First-principles data

With HLE17, we obtain for iodine substituting for tellurium (I<sub>Te</sub>) (site 2 of 2) in Zn<sub>7</sub>S<sub>5</sub>Te<sub>2</sub> (#8) (doped with 25% iodine) a calculated largest energy gap near the Fermi level of 1.824 eV and a calculated energy gap between occupied and unoccupied states of 0.000 eV.